formula & space group & case & theory & mean outward shift of the defect site's first shell of neighbours [Å] & largest shift of a host atom [Å] \\
\hline
Al4HfZrC5 & R3m & neutral C vacancy (site 1 of 5), 33-atom cell & DFT-r2SCAN & 0.146 & 0.178 \\
hafnium titanate & Pmc2₁, No. 26 & neutral O vacancy (next to 2 Ti), supercell of 24 atoms & DFT-r2SCAN & -0.047 & 0.191 \\
InSbTe3 & P-1 & neutral Sb-on-Te antisite (next to 3 In, 2 Sb and 1 Te), 30-atom cell & DFT-PBE & -0.074 & 0.185 \\
Hf1 Si4 Ti1 & F222, No. 22 & neutral Hf vacancy, supercell of 36 atoms & DFT-PBEsol & -0.087 & 0.209 \\
Li2TiSiO5 & P4/nmm & neutral Si vacancy, 36-atom cell & DFT-PBEsol & -0.211 & 0.394 \\
C2 K2 Pd1 & P-3m1, No. 164 & neutral C vacancy, supercell of 30 atoms & DFT (LDA) & -0.673 & 0.769 \\
NbMo3S8 & Pmm2 & neutral S vacancy (site 2 of 4), 24-atom cell & r2SCAN+D3(BJ) & -0.019 & 0.054 \\
CsCl-type YRh & - & neutral Rh on the Y site, supercell of 32 atoms & DFT-r2SCAN & 0.033 & 0.207 \\
gadolinium hexaboride & Pm-3m, No. 221 & neutral B vacancy, supercell of 28 atoms & DFT-PBEsol & -0.056 & 0.082 \\
WMoTe4 & P-6m2 & neutral Mo vacancy, 24-atom cell & rev-vdW-DF2 & -0.069 & 0.084 \\
potassium tetrachloroplatinate(II) & P4/mmm, No. 123 & neutral Pt vacancy, supercell of 28 atoms & DFT-r2SCAN & 0.308 & 0.308 \\
Al5 As1 P4 & I-4, No. 82 & neutral As vacancy, supercell of 40 atoms & DFT-PBE & -0.234 & 0.251 \\
Al3 Ga3 P1 Sb5 & P3m1, No. 156 & neutral Al vacancy (site 1 of 3), supercell of 36 atoms & DFT (LDA) & -0.377 & 0.400 \\
Au5Sn & R32 & neutral Au vacancy (next to 9 Au and 3 Sn), 24-atom cell & DFT-r2SCAN & -0.067 & 0.159 \\
GeSi2N4 & P21/m & neutral Si vacancy (site 1 of 2), 28-atom cell & DFT-PBEsol & 0.098 & 0.158 \\
In2AsSb & P3m1 & neutral In-on-Sb antisite, under +1% of biaxial strain in the (0001) plane, 36-atom cell & DFT-PBE & 0.006 & 0.099 \\